reduced-density amorphous InGaZnO4 (ρ = 5.24 g cm⁻³), In atom (bonded to 5 O at 2.04 to 2.64 Å), defect-free, melt-quenched sample 4 / DFT (r2SCAN) (remark: such values missed their lab check, which had only other elements; a learned potential made the glass) / indium-115 quadrupolar coupling C_Q: -269 MHz / asymmetry parameter η of the electric field gradient tensor: 0.78